| compound | system | method | remark | result |
|---|---|---|---|---|
| (CH3)2NNH2 adsorbed on Mo(110) precovered with 10.7 O per nm² | 1.12 nm² cell | rev-vdW-DF2 | the layer rearranges into a higher form than its reference, and a lower one may exist; the layer has a lower arrangement that the search missed | net charge of the adsorbed species by Bader analysis 0.21 e; adsorption-induced work function change -1.42 eV; upper end of the adsorbate's harmonic vibrational spectrum 3321 1/cm |
| CH3CH2CH2 adsorbed on the Al-terminated NiAl(100) surface | - | rev-vdW-DF2 | - | net charge of the adsorbed species by Bader analysis -0.76 e; adsorption-induced work function change at a coverage of one adsorbate per 1.0 nm² -0.13 eV; upper end of the adsorbate's harmonic vibrational spectrum 3001 1/cm |